Crystal & Space group & Theory & Remark & Highest optical phonon frequency at Γ [cm-1] \\
\hline
Ca$_{5}$ZnO$_{6}$ & C2/m & SevenNet-0 (machine-learned potential) & without LO-TO splitting & 470 \\
MnCo$_{8}$ & I4/mmm & PET-OMat-S (machine-learned potential) & without LO-TO splitting & 250 \\
ordered InAs$_{0.25}$Sb$_{0.75}$ & C2/m & PBEsol & without LO-TO splitting & 140 \\
LuBiO2 & R-3m & vdW-DF-cx & without LO-TO splitting & 555 \\
YAgS2 & C2 & PBEsol & without LO-TO splitting & 286 \\
PdAu$_{4}$Ag$_{4}$ & I4/mmm & PBEsol & without LO-TO splitting & 160 \\
Ti$_{2}$VO$_{4}$ & Fdd2 & SevenNet-l3i5 (machine-learned potential) & doubtful: it relaxed to a cell whose proportions differ from the given one's by over 8%; without LO-TO splitting & 495 \\
MoRu$_{6}$Al$_{5}$ & Immm & PET-OMAD-S (machine-learned potential) & without LO-TO splitting & 345 \\
V$_{8}$Ru & I4/mmm & MACE-MPA-0 (machine-learned potential) & without LO-TO splitting & 297 \\
ordered In$_{0.5}$Al$_{0.5}$S & C2 & PBEsol & without LO-TO splitting & 502 \\
Sc6Au5Ga & Cmmm & MACE-MPA-0 (machine-learned potential) & without LO-TO splitting & 203 \\
Sn$_{5}$BiSb$_{4}$ & I4/mmm & PBEsol & without LO-TO splitting & 124 \\
LaZnSi & I4$_{1}$md & PET-MAD-S 1.6 (machine-learned potential) & without LO-TO splitting & 264 \\
Ti$_{5}$Co$_{4}$Al & P4/mmm & EAM (force field) & doubtful: it relaxed to a cell whose proportions differ from the given one's by over 8%; without LO-TO splitting & 299 \\
WAgCu & I4mm & PBEsol & without LO-TO splitting & 220 \\
Ta$_{4}$CN$_{3}$ & P-6m2 & PET-MAD-S 1.6 (machine-learned potential) & without LO-TO splitting & 847 \\
Pd$_{8}$AgZn$_{2}$ & Immm & PET-OMat-S (machine-learned potential) & without LO-TO splitting & 219 \\
ordered Mg$_{0.2}$Cd$_{0.8}$Se$_{0.2}$Te$_{0.8}$ & Cm & PET-MAD-S 1.6 (machine-learned potential) & without LO-TO splitting & 266 \\
MgZnSe2 & I-42d & PET-OMat-S (machine-learned potential) & without LO-TO splitting & 284 \\
Fe$_{2}$Co$_{2}$Pd & I4/mmm & r2SCAN & without LO-TO splitting & 300 \\
Sc$_{6}$WSb$_{2}$ & P-62m & MACE-MPA-0 (machine-learned potential) & without LO-TO splitting & 215 \\
ordered RbCl$_{0.2}$I$_{0.8}$ & Immm & PET-OMat-S (machine-learned potential) & without LO-TO splitting & 106 \\
CoPt$_{2}$Cu$_{4}$ & Immm & PBEsol & without LO-TO splitting & 250 \\
TiTa$_{2}$W$_{2}$Mo$_{4}$ & C2/m & PBEsol & without LO-TO splitting & 292 \\
MgMnF$_{4}$ & C2/c & PBEsol & without LO-TO splitting & 470 \\
Sb$_{3}$Se$_{4}$ & R-3m & LDA & without LO-TO splitting & 175 \\
PdAuSnSb & P3m1 & SevenNet-l3i5 (machine-learned potential) & without LO-TO splitting & 150 \\
Sr2Pd2Ga & C2/c & PBEsol & without LO-TO splitting & 202 \\
SrPd$_{2}$GaSi & P4/nmm & PBEsol & without LO-TO splitting & 315 \\
ZrAu$_{2}$Al$_{2}$ & P4/nmm & PET-OMat-S (machine-learned potential) & without LO-TO splitting & 393 \\
Ca$_{6}$Mg$_{2}$N & Fm-3m & PET-OMat-S (machine-learned potential) & without LO-TO splitting & 305 \\
Ta$_{4}$MoCr & P4/mmm & PET-OMat-S (machine-learned potential) & without LO-TO splitting & 243 \\